ordered Hg0.75Zn0.25Se (space group #160) was studied in MACE-MPA-0 (machine-learned potential) (remark: without LO-TO splitting), where its top optical phonon equals 196 cm⁻¹.